Relaxed structures from a DFT study of Si on Ge's site in free-standing monolayer GeS (puckered)

They can include metastable forms and reference structures, such as a clean host or a free molecule. Learned potentials proposed many of the starting structures, and made any amorphous part.

A slab (Ge49S50Si), relaxed in HSE06:
100
Lattice="17.7165 0 0 0 23.2662 0 0 0 19" pbc="T T F"
Ge 17.64 22.919 7.72
Ge 3.321 23.073 7.653
Ge 17.67 18.448 8.043
Ge 3.56 18.464 8.046
S 1.699 21.322 7.993
Ge 14.139 23.174 8.045
Ge 14.124 18.498 8.126
Ge 3.664 4.646 8.223
Ge 10.62 4.57 8.248
Ge 14.172 4.617 8.185
Ge 0.053 4.662 8.186
Ge 0.014 9.238 8.242
Ge 14.192 9.214 8.25
Ge 3.55 13.869 8.205
Ge 7.098 13.875 8.239
Ge 10.622 13.879 8.244
Ge 14.155 13.881 8.228
Ge 17.706 13.87 8.195
Ge 7.045 18.57 8.177
Ge 10.589 18.57 8.19
Ge 10.57 23.251 8.19
Ge 6.968 0.103 8.314
S 1.877 3.034 8.295
S 16.01 3.029 8.332
Ge 7.098 4.547 8.274
Ge 10.665 9.231 8.26
Ge 3.562 9.264 8.252
Ge 7.119 9.263 8.262
S 15.848 21.469 8.272
S 1.76 16.881 8.387
S 15.89 16.875 8.442
S 12.35 21.618 8.426
S 12.427 2.976 8.477
S 1.794 7.646 8.548
S 8.887 7.637 8.548
S 15.973 7.609 8.545
S 1.77 12.271 8.527
S 5.326 12.269 8.549
S 15.93 12.275 8.535
S 5.335 16.889 8.461
S 12.341 16.931 8.499
S 8.818 16.979 8.527
S 8.756 21.697 8.496
S 8.865 2.955 8.6
S 12.429 7.604 8.562
S 5.34 7.665 8.552
S 8.866 12.265 8.568
S 12.391 12.274 8.56
S 5.147 21.809 8.577
S 5.3 2.968 8.671
Si 2.298 1.226 9.511
S 0.247 0.517 9.974
S 14.324 0.644 10.328
S 3.486 19.238 10.307
S 17.703 19.251 10.311
S 14.15 19.271 10.403
S 6.995 19.366 10.449
Ge 1.75 20.893 10.37
S 10.682 0.636 10.5
Ge 16.192 2.199 10.55
S 0.044 5.247 10.498
S 14.224 5.233 10.502
S 3.571 5.328 10.529
S 7.119 5.343 10.541
S 10.663 5.281 10.541
S 14.189 9.944 10.539
S 0.005 9.962 10.533
S 3.549 9.969 10.549
S 3.53 14.626 10.482
S 7.079 14.622 10.523
S 10.606 14.637 10.527
S 14.15 14.628 10.512
S 17.706 14.628 10.471
S 10.585 19.339 10.461
S 7.033 0.693 10.628
S 10.649 9.94 10.557
S 7.102 9.958 10.562
Ge 15.941 20.858 10.606
Ge 1.758 16.251 10.714
Ge 12.39 20.909 10.724
Ge 12.505 2.219 10.753
Ge 15.988 6.848 10.826
Ge 1.784 6.9 10.834
Ge 5.335 6.944 10.845
Ge 8.906 6.923 10.839
Ge 12.455 6.856 10.845
Ge 1.77 11.579 10.828
Ge 5.325 11.573 10.848
Ge 15.948 11.567 10.831
Ge 5.3 16.238 10.769
Ge 8.833 16.247 10.821
Ge 12.38 16.246 10.801
Ge 15.93 16.237 10.755
Ge 5.16 20.907 10.8
Ge 8.788 20.958 10.768
Ge 8.875 2.216 10.901
Ge 8.88 11.557 10.862
Ge 12.416 11.55 10.852
Ge 5.368 2.547 11.043
S 3.265 1.514 11.347

A slab (Ge49S50Si), relaxed in HSE06:
100
Lattice="17.7165 0 0 0 23.2662 0 0 0 19" pbc="T T F"
Ge 0.009 23.171 8.128
Ge 3.535 23.171 8.128
Ge 0.013 4.608 8.182
Ge 3.531 4.608 8.183
Ge 7.091 4.611 8.177
Ge 10.63 4.598 8.185
Ge 14.169 4.611 8.176
Ge 0.002 9.274 8.2
Ge 3.542 9.274 8.201
Ge 7.09 9.27 8.203
Ge 10.63 9.266 8.209
Ge 14.17 9.27 8.203
Ge 17.715 13.927 8.249
Ge 3.547 18.552 8.241
Ge 17.713 18.553 8.24
Ge 7.08 23.222 8.211
Ge 10.63 23.227 8.223
Ge 14.181 23.222 8.211
Ge 3.546 13.927 8.25
Ge 7.091 13.928 8.258
Ge 10.63 13.929 8.261
Ge 14.169 13.928 8.256
Ge 7.09 18.568 8.26
Ge 10.63 18.576 8.269
Ge 14.171 18.568 8.259
S 1.772 2.975 8.489
S 5.31 3.01 8.47
S 8.854 2.994 8.491
S 12.406 2.994 8.49
S 15.95 3.01 8.469
S 1.772 7.666 8.495
S 5.316 7.663 8.485
S 8.859 7.656 8.498
S 12.402 7.656 8.498
S 15.945 7.663 8.484
S 1.772 12.32 8.54
S 5.319 12.319 8.544
S 12.399 12.318 8.549
S 15.942 12.319 8.543
S 1.772 21.567 8.478
S 5.315 21.602 8.516
S 8.855 21.624 8.541
S 12.405 21.624 8.541
S 15.945 21.602 8.515
S 8.861 12.318 8.55
S 1.772 16.951 8.556
S 5.323 16.956 8.567
S 8.862 16.969 8.582
S 12.399 16.969 8.581
S 15.938 16.956 8.566
S 0.071 0.716 10.398
S 3.473 0.716 10.398
S 7.052 0.699 10.495
S 10.63 0.697 10.509
S 14.208 0.699 10.494
S 0.001 5.324 10.471
S 3.542 5.324 10.472
S 7.081 5.321 10.471
S 10.63 5.318 10.477
S 14.18 5.321 10.47
S -0.001 9.971 10.502
S 3.544 9.971 10.502
S 7.086 9.967 10.505
S 10.63 9.965 10.51
S 14.174 9.967 10.504
S 0 14.631 10.548
S 3.544 14.631 10.549
S 0.003 19.292 10.527
S 3.541 19.292 10.527
S 7.082 19.312 10.548
S 14.179 19.312 10.547
S 7.089 14.631 10.557
S 10.63 14.633 10.562
S 14.172 14.631 10.556
S 10.63 19.319 10.555
Si 1.772 2.223 10.657
Ge 5.262 2.311 10.766
Ge 8.841 2.3 10.792
Ge 12.419 2.3 10.792
Ge 15.998 2.311 10.765
Ge 1.772 6.926 10.786
Ge 5.308 6.93 10.775
Ge 8.856 6.923 10.787
Ge 12.405 6.923 10.787
Ge 15.953 6.931 10.774
Ge 1.772 11.573 10.824
Ge 5.316 11.572 10.828
Ge 8.858 11.568 10.833
Ge 12.402 11.568 10.832
Ge 15.944 11.572 10.827
Ge 1.772 20.906 10.794
Ge 5.302 20.912 10.82
Ge 8.853 20.925 10.841
Ge 12.408 20.925 10.84
Ge 15.958 20.912 10.82
Ge 1.772 16.238 10.852
Ge 5.315 16.237 10.86
Ge 8.858 16.238 10.872
Ge 12.402 16.238 10.871
Ge 15.945 16.237 10.859

A slab (Ge49S50Si, charge -1, net moment 1 μB), relaxed in HSE06:
100
Lattice="17.7165 0 0 0 23.2662 0 0 0 19" pbc="T T F"
Ge 2.994 23.173 7.647
Ge 0.091 22.961 7.802
S 1.681 21.244 8.245
Ge 14.158 23.002 8.203
S 1.836 3.117 8.344
Ge 7.083 4.543 8.343
Ge 10.589 4.549 8.333
Ge 14.128 4.612 8.275
Ge 3.653 4.695 8.313
Ge 17.712 4.701 8.267
Ge 3.547 18.517 8.322
Ge 17.656 18.489 8.326
S 15.971 3.051 8.432
Ge 3.54 9.301 8.383
Ge 7.096 9.306 8.395
Ge 10.64 9.279 8.396
Ge 14.166 9.263 8.392
Ge 17.707 9.278 8.378
Ge 3.531 13.923 8.416
Ge 14.146 13.924 8.448
Ge 17.692 13.922 8.412
Ge 14.111 18.504 8.418
Ge 6.95 23.133 8.407
Ge 10.571 23.097 8.364
Ge 7.075 13.922 8.45
Ge 10.608 13.921 8.463
Ge 10.591 18.511 8.455
Ge 7.058 18.577 8.46
S 15.827 21.359 8.502
S 12.394 2.968 8.575
S 1.748 16.902 8.631
S 8.839 2.943 8.676
S 5.273 2.989 8.71
S 1.771 7.68 8.652
S 5.319 7.703 8.657
S 8.864 7.681 8.653
S 12.402 7.651 8.673
S 15.945 7.654 8.658
S 1.754 12.311 8.699
S 5.302 12.305 8.717
S 8.842 12.298 8.733
S 12.381 12.304 8.728
S 15.922 12.307 8.71
S 5.32 16.907 8.706
S 12.342 16.875 8.746
S 15.883 16.879 8.696
S 8.8 21.541 8.73
S 12.341 21.494 8.679
S 5.23 21.582 8.67
S 8.819 16.92 8.757
Si 2.185 1.27 9.531
S 0.165 0.561 10.079
S 14.287 0.641 10.448
S 10.651 0.624 10.63
S 0.015 5.276 10.587
S 10.632 5.292 10.622
S 14.189 5.256 10.59
S 3.552 5.35 10.625
S 7.094 5.352 10.614
S 3.484 19.248 10.581
S 17.686 19.238 10.597
Ge 1.734 20.902 10.615
S 6.994 0.66 10.689
Ge 16.131 2.202 10.659
S 3.528 9.976 10.685
S 7.079 9.972 10.7
S 10.626 9.959 10.698
S 14.17 9.959 10.687
S 17.706 9.97 10.675
S 3.513 14.628 10.699
S 7.055 14.606 10.744
S 14.15 14.598 10.745
S 17.7 14.626 10.697
S 7.037 19.244 10.747
S 10.594 19.231 10.74
S 14.127 19.179 10.71
S 10.595 14.586 10.761
Ge 15.895 20.851 10.805
Ge 12.472 2.203 10.852
Ge 1.762 6.915 10.931
Ge 8.876 6.923 10.931
Ge 12.418 6.865 10.943
Ge 15.954 6.861 10.929
Ge 5.323 6.951 10.942
Ge 1.748 16.268 10.936
Ge 5.239 20.921 10.897
Ge 8.816 2.183 10.974
Ge 1.754 11.586 10.983
Ge 5.303 11.582 11
Ge 8.856 11.574 11.013
Ge 12.396 11.566 11.006
Ge 15.934 11.575 10.989
Ge 5.287 16.244 10.994
Ge 8.827 16.22 11.04
Ge 12.368 16.209 11.035
Ge 15.918 16.231 10.991
Ge 12.381 20.821 10.983
Ge 8.805 20.856 11.014
Ge 5.337 2.513 11.072
S 3.212 1.539 11.353

A slab (Ge49S50Si, charge -1, net moment 1 μB), relaxed in HSE06:
100
Lattice="17.7165 0 0 0 23.2662 0 0 0 19" pbc="T T F"
Ge 3.006 23.191 7.642
Ge 0.106 22.974 7.808
S 1.701 21.26 8.246
Ge 14.18 23.023 8.208
Ge 14.15 4.63 8.29
Ge 0.017 4.72 8.283
Ge 3.677 4.714 8.337
Ge 3.57 18.527 8.321
Ge 17.679 18.495 8.324
S 1.859 3.137 8.361
S 15.993 3.068 8.441
Ge 7.106 4.565 8.367
Ge 10.612 4.569 8.352
Ge 0.015 9.293 8.405
Ge 3.566 9.316 8.416
Ge 7.119 9.32 8.431
Ge 10.661 9.295 8.428
Ge 14.188 9.28 8.419
Ge 0 13.929 8.429
Ge 3.556 13.931 8.436
Ge 14.134 18.51 8.417
Ge 6.971 23.142 8.4
Ge 10.594 23.114 8.362
Ge 7.099 13.931 8.472
Ge 10.63 13.928 8.483
Ge 14.169 13.93 8.465
Ge 10.616 18.517 8.453
Ge 7.083 18.585 8.458
S 15.849 21.379 8.505
S 12.415 2.986 8.585
S 1.771 16.91 8.634
S 5.297 3.008 8.726
S 8.86 2.963 8.688
S 1.796 7.695 8.679
S 5.344 7.717 8.693
S 8.886 7.696 8.687
S 12.423 7.667 8.699
S 15.967 7.67 8.681
S 1.779 12.319 8.725
S 5.327 12.315 8.747
S 15.946 12.315 8.734
S 5.344 16.917 8.71
S 15.907 16.886 8.7
S 12.366 21.512 8.676
S 5.254 21.589 8.662
S 8.825 21.554 8.723
S 8.865 12.308 8.762
S 12.404 12.311 8.754
S 8.844 16.929 8.763
S 12.367 16.883 8.752
Si 2.21 1.28 9.534
S 0.189 0.575 10.084
S 14.311 0.657 10.455
S 10.674 0.635 10.631
S 0.036 5.288 10.605
S 10.657 5.302 10.644
S 14.212 5.267 10.606
S 7.118 5.361 10.643
S 17.708 19.248 10.593
S 3.508 19.262 10.578
Ge 1.755 20.91 10.616
S 7.016 0.667 10.687
Ge 16.156 2.215 10.668
S 3.575 5.361 10.652
S 0.013 9.982 10.702
S 3.551 9.99 10.717
S 7.102 9.986 10.735
S 10.649 9.974 10.731
S 14.193 9.972 10.715
S 0.007 14.641 10.71
S 3.537 14.647 10.715
S 10.62 19.247 10.735
S 14.15 19.193 10.706
S 7.064 19.259 10.743
S 7.078 14.626 10.762
S 10.619 14.603 10.777
S 14.174 14.612 10.759
Ge 15.918 20.863 10.806
Ge 12.493 2.214 10.861
Ge 15.975 6.874 10.95
Ge 1.77 16.287 10.942
Ge 5.265 20.935 10.889
Ge 8.836 2.189 10.98
Ge 1.783 6.925 10.956
Ge 8.902 6.931 10.963
Ge 12.442 6.875 10.966
Ge 5.346 6.96 10.975
Ge 1.776 11.6 11.01
Ge 5.326 11.597 11.031
Ge 8.88 11.589 11.044
Ge 12.421 11.581 11.034
Ge 15.958 11.588 11.014
Ge 8.852 16.24 11.049
Ge 12.393 16.226 11.044
Ge 15.942 16.248 10.998
Ge 5.31 16.266 11.001
Ge 12.405 20.837 10.979
Ge 8.831 20.871 11.007
Ge 5.361 2.513 11.083
S 3.238 1.532 11.358

A slab (Ge49S50Si, charge -2), relaxed in HSE06:
100
Lattice="17.7165 0 0 0 23.2662 0 0 0 19" pbc="T T F"
Ge 2.851 0.069 7.596
Ge 0.268 23.096 7.637
S 1.726 21.269 8.252
Ge 17.711 4.768 8.425
Ge 14.219 22.783 8.369
S 1.848 3.209 8.451
Ge 7.116 4.582 8.537
Ge 10.611 4.563 8.535
Ge 14.126 4.655 8.462
Ge 3.679 4.758 8.488
Ge 3.578 18.537 8.512
Ge 7.021 22.972 8.537
S 15.973 3.122 8.571
Ge 0.006 9.329 8.642
Ge 17.674 18.545 8.555
Ge 10.63 22.987 8.608
S 12.413 2.988 8.747
Ge 3.561 9.346 8.652
Ge 10.653 9.347 8.701
Ge 14.177 9.328 8.681
Ge 7.115 9.358 8.691
Ge 3.552 13.95 8.692
Ge 17.708 13.96 8.69
S 5.298 3.044 8.84
S 8.858 2.963 8.845
Ge 7.088 13.949 8.767
Ge 10.621 13.965 8.822
Ge 14.168 13.973 8.774
S 1.77 16.921 8.847
Ge 10.613 18.42 8.787
Ge 7.114 18.568 8.768
Ge 14.101 18.555 8.77
S 15.765 21.102 8.766
S 5.403 21.347 8.787
S 1.787 7.727 8.887
S 5.34 7.748 8.913
S 8.885 7.737 8.928
S 12.411 7.716 8.94
S 15.954 7.711 8.901
S 1.769 12.339 8.968
S 5.315 12.321 9.005
S 8.851 12.32 9.045
S 12.407 12.341 9.043
S 15.942 12.34 9.004
S 5.348 16.917 8.964
S 15.896 16.928 8.957
S 8.877 21.447 9.009
S 12.347 21.387 8.999
S 8.843 16.839 9.098
S 12.352 16.803 9.095
Si 2.165 1.287 9.551
S 0.142 0.573 10.023
S 14.339 0.615 10.552
Ge 1.752 21.03 10.619
S 3.478 19.311 10.74
S 6.991 0.633 10.789
S 10.68 0.631 10.827
Ge 16.192 2.154 10.765
S 0.029 5.29 10.766
S 10.652 5.292 10.834
S 14.202 5.275 10.788
S 3.565 5.356 10.821
S 7.111 5.354 10.827
S 0.039 19.278 10.815
S 0.011 9.991 10.944
Ge 12.543 2.166 11.007
S 3.535 9.995 10.957
S 7.084 9.991 10.999
S 10.643 10 11.008
S 14.196 9.988 10.981
S 0.015 14.677 10.957
S 3.521 14.659 10.961
Ge 15.889 20.811 11.042
Ge 5.292 20.911 11.03
Ge 8.801 2.15 11.126
Ge 1.774 6.913 11.147
Ge 15.972 6.864 11.15
S 10.605 14.528 11.131
S 7.038 14.604 11.063
S 14.203 14.621 11.07
Ge 1.774 16.34 11.148
S 14.113 19.077 11.093
S 7.078 19.177 11.063
S 10.605 19.157 11.074
Ge 5.32 2.47 11.184
Ge 5.336 6.942 11.177
Ge 8.896 6.91 11.18
Ge 12.432 6.862 11.184
Ge 1.769 11.614 11.245
Ge 5.289 16.28 11.248
Ge 15.956 16.298 11.245
Ge 5.307 11.603 11.281
Ge 8.86 11.606 11.317
Ge 12.423 11.604 11.31
Ge 15.963 11.603 11.272
Ge 12.391 20.745 11.31
Ge 8.836 20.796 11.304
S 3.181 1.544 11.404
Ge 8.84 16.188 11.374
Ge 12.38 16.195 11.37

A slab (Ge49S50Si, charge -2), relaxed in HSE06:
100
Lattice="17.7165 0 0 0 23.2662 0 0 0 19" pbc="T T F"
Ge 1.844 23.014 7.574
Ge 17.051 0.121 8.284
S 1.781 20.781 8.285
Ge 14.438 23.208 8.272
Ge 3.593 4.629 8.592
Ge 7.074 4.581 8.615
Ge 10.564 4.655 8.627
Ge 0.022 4.802 8.647
Ge 14.092 4.818 8.643
Ge 17.663 18.507 8.573
Ge 3.634 18.572 8.612
S 15.919 21.32 8.646
Ge 7.016 22.935 8.601
Ge 10.648 22.885 8.551
S 1.754 3.069 8.651
Ge 14.141 18.415 8.704
S 12.391 3.115 8.819
S 15.928 3.282 8.832
Ge 0.007 9.331 8.788
Ge 3.551 9.341 8.789
Ge 7.068 9.342 8.81
Ge 14.166 9.336 8.808
Ge 10.602 9.355 8.821
Ge 17.709 13.94 8.781
Ge 3.548 13.96 8.8
Ge 7.104 18.475 8.813
Ge 10.623 18.474 8.839
S 5.282 2.987 8.884
S 8.847 3.004 8.887
Ge 10.627 13.915 8.882
Ge 14.156 13.921 8.857
Ge 7.095 13.964 8.886
S 1.792 16.939 8.882
S 12.354 21.344 8.934
S 5.291 21.456 8.922
S 1.782 7.726 9.044
S 5.306 7.719 9.045
S 8.838 7.73 9.048
S 15.948 7.71 9.045
S 15.888 16.792 9.02
S 8.854 21.393 9.043
S 12.379 7.74 9.06
S 1.772 12.326 9.079
S 5.314 12.338 9.115
S 12.392 12.278 9.139
S 15.944 12.308 9.101
S 5.374 16.824 9.082
S 8.87 16.828 9.14
S 12.376 16.821 9.115
S 8.852 12.305 9.152
Si 1.952 1.09 9.679
S 17.645 0.713 10.523
S 14.315 0.745 10.555
Ge 1.785 20.899 10.579
S 7.037 0.627 10.845
S 10.676 0.616 10.772
S 17.705 19.214 10.849
S 3.532 5.276 10.919
S 7.072 5.295 10.922
S 10.608 5.327 10.948
S 3.53 19.219 10.89
Ge 12.447 2.197 11.044
S 0.021 5.339 10.975
S 14.141 5.374 10.978
S 0.024 14.667 11.041
S 14.197 19.208 10.954
Ge 15.962 20.852 10.995
Ge 15.973 2.397 11.068
S 0.008 9.996 11.082
S 3.536 10.013 11.085
S 7.061 10.002 11.114
S 10.613 9.978 11.129
S 14.186 9.982 11.109
S 14.178 14.559 11.147
S 3.508 14.666 11.067
S 10.637 19.126 11.125
S 7.084 19.158 11.091
Ge 5.297 20.889 11.146
Ge 8.845 2.143 11.156
Ge 5.3 2.348 11.205
S 7.082 14.576 11.184
S 10.638 14.569 11.176
Ge 1.771 16.368 11.192
Ge 12.39 20.82 11.197
S 3.275 1.129 11.328
Ge 1.816 6.912 11.301
Ge 5.298 6.864 11.291
Ge 8.823 6.896 11.297
Ge 12.347 6.947 11.321
Ge 15.951 6.938 11.312
Ge 15.937 16.252 11.308
Ge 8.852 20.756 11.336
Ge 1.771 11.634 11.361
Ge 5.3 11.633 11.392
Ge 8.841 11.604 11.426
Ge 12.396 11.588 11.416
Ge 15.955 11.612 11.381
Ge 8.857 16.213 11.426
Ge 12.413 16.194 11.41
Ge 5.314 16.26 11.359

A slab (Ge49S50Si, charge +2), relaxed in rev-vdW-DF2:
100
Lattice="18.3517 0 0 0 21.881 0 0 0 19" pbc="T T F"
S 1.851 2.784 7.926
Ge 3.732 21.766 8.046
Ge 18.181 4.576 8.078
Ge 10.998 4.407 8.219
Ge 14.55 4.449 8.17
Ge 7.425 4.548 8.241
Ge 0.051 0.076 8.269
Ge 0.011 8.774 8.321
Ge 3.621 8.794 8.294
Ge 7.353 8.831 8.337
Ge 11.033 8.887 8.318
Ge 14.635 8.872 8.272
Ge 7.381 21.85 8.251
Ge 11.036 21.877 8.308
Ge 14.72 0.084 8.356
S 5.585 2.89 8.408
S 16.468 2.863 8.378
Ge 3.706 4.449 8.363
S 16.47 7.185 8.431
Ge 3.662 13.134 8.408
Ge 7.318 13.127 8.41
Ge 10.977 13.133 8.447
Ge 18.345 13.147 8.386
Ge 14.714 13.155 8.418
Ge 0.002 17.465 8.382
Ge 3.667 17.45 8.351
Ge 7.349 17.498 8.401
Ge 11.038 17.514 8.427
Ge 14.69 17.486 8.426
S 12.811 2.747 8.486
S 9.155 2.819 8.527
S 1.852 7.059 8.53
S 5.463 7.137 8.48
S 9.201 7.231 8.501
S 12.827 7.211 8.526
S 1.833 20.297 8.519
S 1.816 11.504 8.625
S 12.837 11.536 8.626
S 16.537 11.469 8.637
S 5.512 20.213 8.552
S 9.195 20.219 8.587
S 12.91 20.303 8.645
S 9.121 11.425 8.667
S 5.503 11.478 8.655
S 1.829 15.826 8.654
S 5.506 15.85 8.663
S 12.861 15.842 8.717
S 9.197 15.891 8.709
S 16.514 15.852 8.693
S 16.62 20.392 8.733
Si 2.083 2.271 9.993
S 3.645 0.802 10.383
S 18.201 4.978 10.468
S 7.332 0.595 10.589
S 0.352 1.153 10.639
S 11.02 4.972 10.585
S 14.639 4.952 10.552
S 7.355 5.141 10.631
S 11.005 0.609 10.658
S 14.76 0.747 10.68
S 0.017 9.2 10.705
S 3.622 9.294 10.671
S 11.024 9.338 10.726
S 14.68 9.299 10.664
S 0.045 18.078 10.741
S 3.652 18.077 10.705
Ge 5.599 2.346 10.765
Ge 16.483 2.553 10.777
S 3.024 4.08 10.786
Ge 1.73 6.421 10.843
Ge 16.406 6.648 10.793
Ge 5.722 6.931 10.832
S 7.237 9.124 10.776
S 3.668 13.643 10.777
S 10.986 13.623 10.821
S 14.699 13.639 10.798
S -0.002 13.656 10.765
S 7.335 13.678 10.773
S 7.32 18.104 10.759
S 11.045 18.128 10.775
S 14.727 18.117 10.78
Ge 9.176 2.228 10.892
Ge 12.827 2.289 10.881
Ge 12.822 6.606 10.877
Ge 9.282 6.673 10.87
Ge 1.859 19.723 10.922
Ge 5.49 19.714 10.945
Ge 1.794 10.919 10.975
Ge 5.44 10.902 11.004
Ge 9.182 10.903 11.004
Ge 16.537 10.886 10.987
Ge 12.883 10.977 10.987
Ge 1.833 15.288 11.031
Ge 5.493 15.305 11.032
Ge 9.185 19.755 10.974
Ge 12.879 19.771 11.017
Ge 9.165 15.309 11.066
Ge 12.852 15.266 11.074
Ge 16.531 15.292 11.06
Ge 16.57 19.703 11.074

A slab (Ge49S50Si, charge +1, net moment 1 μB), relaxed in rev-vdW-DF2:
100
Lattice="18.3517 0 0 0 21.881 0 0 0 19" pbc="T T F"
S 1.835 2.789 8.145
Ge 7.401 4.435 8.143
Ge 14.62 4.435 8.141
Ge 3.743 4.49 8.091
Ge 18.28 4.49 8.09
Ge 0.004 21.852 8.086
Ge 3.668 21.854 8.087
Ge 7.334 0.035 8.204
Ge 11.011 0.018 8.215
Ge 14.688 0.033 8.203
Ge 11.011 4.402 8.179
Ge 3.673 8.785 8.225
Ge 7.341 8.776 8.249
Ge 14.681 8.777 8.248
Ge 18.349 8.785 8.224
Ge 3.673 17.464 8.237
Ge 18.349 17.463 8.237
S 5.53 2.809 8.312
S 16.491 2.81 8.311
Ge 11.01 8.793 8.257
Ge 3.677 13.127 8.269
Ge 7.35 13.128 8.287
Ge 11.011 13.12 8.301
Ge 14.672 13.128 8.287
Ge 18.345 13.127 8.269
Ge 7.337 17.514 8.279
Ge 11.011 17.543 8.294
Ge 14.685 17.514 8.279
S 9.187 2.756 8.418
S 12.835 2.756 8.417
S 1.835 7.137 8.433
S 5.494 7.112 8.443
S 16.528 7.113 8.442
S 1.835 20.253 8.413
S 9.176 7.139 8.461
S 12.845 7.141 8.459
S 1.835 11.488 8.503
S 5.517 11.49 8.521
S 9.179 11.475 8.539
S 12.842 11.475 8.539
S 16.505 11.49 8.52
S 1.836 15.835 8.503
S 5.515 15.855 8.525
S 16.508 15.854 8.525
S 5.474 20.282 8.489
S 9.154 20.274 8.492
S 12.868 20.273 8.49
S 16.549 20.28 8.487
S 9.178 15.902 8.557
S 12.844 15.901 8.557
Si 1.834 2.165 10.238
S 0.124 0.786 10.447
S 3.545 0.785 10.448
S 7.285 0.648 10.545
S 14.738 0.646 10.543
S 0.039 4.843 10.473
S 3.63 4.843 10.474
S 7.333 4.917 10.525
S 11.011 4.938 10.549
S 14.688 4.919 10.523
S 11.012 0.586 10.567
S 0.002 9.28 10.592
S 3.668 9.28 10.593
S 7.328 9.262 10.62
S 11.011 9.268 10.635
S 14.694 9.262 10.62
S 3.672 13.662 10.633
S 7.347 13.676 10.65
S 14.675 13.676 10.65
S 18.35 13.662 10.634
S 0.017 18.06 10.592
S 3.653 18.06 10.592
S 7.312 18.11 10.637
S 11.011 18.138 10.648
S 14.711 18.111 10.636
Ge 5.522 2.381 10.684
Ge 16.499 2.381 10.683
S 11.011 13.679 10.66
Ge 9.178 2.24 10.79
Ge 12.846 2.239 10.79
Ge 1.834 6.52 10.769
Ge 5.481 6.524 10.787
Ge 16.54 6.525 10.786
Ge 9.178 6.573 10.813
Ge 12.845 6.575 10.812
Ge 1.835 19.693 10.804
Ge 1.835 10.923 10.859
Ge 5.5 10.917 10.876
Ge 9.167 10.905 10.895
Ge 12.854 10.905 10.895
Ge 16.522 10.917 10.876
Ge 1.835 15.297 10.875
Ge 5.504 15.304 10.889
Ge 9.176 15.318 10.914
Ge 12.846 15.319 10.914
Ge 16.518 15.304 10.89
Ge 5.474 19.711 10.857
Ge 16.549 19.712 10.856
Ge 9.162 19.767 10.862
Ge 12.861 19.767 10.861

A slab (Ge49S50Si), relaxed in rev-vdW-DF2:
100
Lattice="18.3517 0 0 0 21.881 0 0 0 19" pbc="T T F"
Ge 3.466 21.718 7.612
Ge 18.309 21.633 7.697
S 1.774 19.947 7.871
Ge 14.663 0.022 8.036
Ge 3.713 17.397 7.989
Ge 18.317 17.399 7.987
Ge 14.686 4.398 8.131
Ge 0.043 4.501 8.149
Ge 3.691 13.111 8.131
Ge 18.333 13.109 8.11
Ge 7.303 17.549 8.147
Ge 14.644 17.484 8.08
Ge 10.945 0.051 8.159
S 16.596 2.795 8.207
S 1.93 2.883 8.24
Ge 7.3 4.321 8.245
Ge 10.978 4.356 8.209
Ge 3.782 4.47 8.182
Ge 11.046 8.717 8.204
Ge 14.683 8.718 8.181
Ge 0.005 8.772 8.166
Ge 3.702 8.811 8.185
Ge 7.39 8.792 8.205
Ge 7.385 13.118 8.178
Ge 11.013 13.132 8.181
Ge 14.652 13.134 8.159
Ge 10.978 17.58 8.165
S 16.461 20.164 8.188
Ge 7.2 0.135 8.281
S 1.836 15.794 8.25
S 5.562 15.788 8.34
S 16.462 15.805 8.321
S 12.827 20.295 8.332
S 12.852 2.731 8.355
S 9.202 7.103 8.43
S 12.873 7.052 8.445
S 16.536 7.097 8.417
S 1.859 7.164 8.41
S 5.546 7.185 8.437
S 1.838 11.481 8.375
S 5.543 11.482 8.408
S 9.217 11.469 8.446
S 12.83 11.491 8.429
S 16.484 11.488 8.385
S 9.144 15.95 8.426
S 12.793 15.897 8.389
S 9.079 20.326 8.396
S 9.143 2.707 8.495
S 5.321 20.414 8.504
S 5.431 2.706 8.604
Si 2.391 1.125 9.536
S 0.301 0.453 10.019
S 0.015 18.036 10.332
S 3.633 17.961 10.326
Ge 1.854 19.668 10.295
S 14.828 0.579 10.382
S 14.701 18.09 10.427
S 11.039 0.534 10.527
Ge 16.751 2.184 10.503
S 14.755 4.821 10.513
S 0.047 4.912 10.515
S 3.699 5.018 10.541
S 3.68 9.34 10.545
S 14.69 9.296 10.53
S 18.345 9.327 10.519
S 3.668 13.681 10.48
S 7.364 13.683 10.532
S 10.998 13.733 10.532
S 14.655 13.705 10.514
S 18.34 13.683 10.455
S 7.244 18.153 10.502
S 10.995 18.153 10.509
S 7.27 0.552 10.65
S 11.039 4.882 10.568
S 7.357 4.975 10.57
S 7.375 9.323 10.568
S 11.045 9.266 10.562
Ge 1.828 15.333 10.641
Ge 16.552 19.692 10.573
Ge 12.922 2.174 10.702
Ge 1.828 10.979 10.744
Ge 16.507 10.959 10.747
Ge 5.508 15.323 10.707
Ge 16.505 15.33 10.69
Ge 12.833 15.367 10.749
Ge 9.106 19.798 10.742
Ge 12.858 19.758 10.694
Ge 12.903 6.479 10.794
Ge 16.556 6.516 10.774
Ge 1.853 6.611 10.769
Ge 5.526 6.644 10.8
Ge 9.215 6.571 10.787
Ge 9.224 10.936 10.804
Ge 12.859 10.925 10.785
Ge 5.531 10.972 10.775
Ge 9.163 15.359 10.778
Ge 5.345 19.694 10.805
Ge 9.153 2.131 10.856
Ge 5.487 2.428 11.016
S 3.368 1.36 11.388
